Computed values

formula; symmetry; theory; lightness (L*); a* (CIELAB colour); b* coordinate in CIELAB colour space; C*_ab
NiRh2Te4; Fd-3m; DFT (r2SCAN); 77; 3; -1; 3